Calculated properties

Calculations on S solute at the Σ5(001) twist GB in bcc Mo (interstitial segregant, 1.01 atoms/nm² of boundary) with PBEsol + Landauer transport (remark: the same calculation in r2SCAN missed its lab check on pure metals' clean boundaries; may not be converged) yield a specific resistance added to the clean boundary's of 0.050 fΩ m², a specific resistance of 1.12 fΩ m², a mean electron reflection probability of 58.9 % and a Landauer conductance per area of 0.5237 ×10¹⁵ S/m². With LAK + Landauer transport, we obtain for P-decorated Σ11 (113)[1-10] STGB of FCC Ir (sitting substitutionally on Ir positions, solute excess counted as 2.72 solute atoms per nm²) (remark: the same calculation in r2SCAN missed its lab check on pure metals' clean boundaries; the solute changed the boundary's structure; may not be converged) a specific resistance added to the clean boundary's of 0.194 fΩ m², a specific resistance of 0.492 fΩ m², a mean electron reflection probability of 49.7 % and a Landauer conductance per area of 1.009 ×10¹⁵ S/m².